4H-SZn, uniaxial [0001] strain of -0.5% by LDA → theoretical smallest direct gap 2.222 eV; vs measured: unstrained SZn (4H, P63mc): band gap = 3.85 eV
Cd2Cl7Cs3 (#139) by r2SCAN+rVV10 → theoretical smallest direct gap 3.631 eV
GeS4Sn (#82), (100) in-plane biaxial strain of +1.5% by LDA → theoretical smallest direct gap 1.757 eV
2H-SnS2 (P-3m1), +1.5% shear strain between [0001] and [11-20] by sX-LDA → theoretical smallest direct gap 2.445 eV, total energy per atom referenced to zero strain 0.163 meV atom⁻¹, shear component of the stress tensor 0.129 GPa; vs measured: unstrained SnS2 (CdI2 type (C6), P-3m1): smallest direct gap = 2.88 eV (direct transition, optical absorption)
Be2CuInS4 (#121) by GW (G₀W₀@PBEsol) → theoretical smallest direct gap 2.549 eV
La2Se3 (R-3c) by B3PW91 → theoretical smallest direct gap 3.652 eV; vs measured: La2Se3 (I-43d): band gap = 2.3 eV
Cd2PbS3 (#186) by HSE06 → theoretical smallest direct gap 2.417 eV
Ru2SiZr (#225) by HSEsol → theoretical smallest direct gap 0.988 eV
RuTeTi (#216) by HSE12 → theoretical smallest direct gap 2.163 eV
As3SbSn2Zn2 (#5), (001) in-plane biaxial strain of -0.8% by HISS → theoretical smallest direct gap 0.905 eV, total energy per atom referenced to zero strain 1.247 meV atom⁻¹, mean in-plane normal stress in the tension-positive convention -0.948 GPa
3C-CSi (#216), +1.5% [110]/[001] shear strain by HSE06 → theoretical smallest direct gap 5.745 eV; vs measured: unstrained CSi (cubic, F-43m): smallest direct gap = 6.0 eV (300 K)
BaZnOS (P3m1) by HSE06 → theoretical smallest direct gap 3.563 eV
AuSTeY (#166) by HSE06+D3(BJ) → theoretical smallest direct gap 0.560 eV
hexagonal GaS by r2SCAN50 → theoretical smallest direct gap 5.284 eV; vs measured: smallest direct gap = 2.8 eV (298 K, approximate one-photon absorption edge)
AlGa3P2Sb2 (#38) by HSE06 → theoretical smallest direct gap 0.912 eV
In2S3Sb2Se3 (#160), (0001) in-plane biaxial strain of +2% by DSH → theoretical smallest direct gap 1.445 eV